DFT results

According to r2SCAN meta-GGA, Cr on Si's site at the C core of the 90° Shockley partial in silicon carbide (SiC) (F-43m) (Burgers vector 1/6⟨112⟩, line along ⟨110⟩, glide plane (111), core structure: glide set, with the double-period reconstruction, one defect per 12.3 Å of line) (remark: not checked against measurements) has a transition level above the bulk valence band (0/-1, at the core) of 1.61 eV and a transition level above the bulk valence band (+1/0, in the bulk) of 0.07 eV.